Computed values

crystal & space group & case & theory & remark & highest zone-center phonon frequency [cm-1] \\
\hline
NbMoSi2C4 & P3m1 & at 4 GPa & DFT-PBEsol & without LO-TO splitting & 777 \\
PbZn$_4$S$_2$Se$_3$ & R3m & - & DFT-HSE06 & without LO-TO splitting & 328 \\